Calculated properties

1. I-covered Rh(100) at a coverage of 10.5 I atoms/nm², starting from the clean surface, reaction HI(g) → I(surface) + 1/2 H2(g), 1.15 nm² surface cell: RPBE//r²SCAN+rVV10 (remark: r2SCAN+rVV10 missed its lab check; a rebuilt layer, which a real surface needn't reach; r2SCAN+rVV10's magnetism here may be an artefact) average ΔE of reaction over the coverage range from zero to the present coverage -0.91 eV
2. O adsorbed on clean InP(110), coverage 8.2 nm⁻², reaction H2O(g) → O(surface) + H2(g), 1.47 nm² surface cell: RPBE//r²SCAN+rVV10 (remark: r2SCAN+rVV10 missed its lab check on metals; a rebuilt layer, which a real surface needn't reach) average ΔE of reaction over the coverage range from zero to the present coverage -0.29 eV
3. O-covered Ag(100) at a coverage of 6.0 O atoms/nm², starting from the clean surface, reaction O(g) → O(surface), 1.33 nm² surface cell: r²SCAN+rVV10 (remark: this method missed its lab check) average ΔE of reaction over the coverage range from zero to the present coverage -3.68 eV
4. Ge(100)-(2×1), with one Cl on each dimer atom, after adsorbing 1.6 O per nm², reaction 1/2 O2(g) → O(surface), 1.28 nm² cell: HSE06//r²SCAN+rVV10 (remark: r2SCAN+rVV10 missed its lab check on metals; a rebuilt layer, which a real surface needn't reach) average ΔE of reaction over the coverage range from zero to the present coverage -2.32 eV, mean ΔE<sub>rxn</sub> from 0.8 nm⁻² up to this coverage -2.31 eV